gas-phase dissociative ionization e⁻ + butyrolactone → C4H5O2 (SMILES O=C1[CH]CCO1) + H⁺ + 2 e⁻, parent molecule: γ-butyrolactone by B2GP-PLYP-D3(BJ)//ωB97X-D3(BJ) (remark: this method's mean absolute error is over its lab check's limit) => thermochemical threshold energy at 0 K 17.53 eV